Computed values

Formula; Space group; Functional; Electron effective mass m* [m_0]
Y2In2GaN5; R-3m; LDA (VWN); 0.16
Mg2Cd2Zn2Se5S; C2; r²SCAN; 0.16
GaAlB2N4; Amm2; PBEsol; 0.50
Cs6AgAuO2; P-6m2; WC; 0.57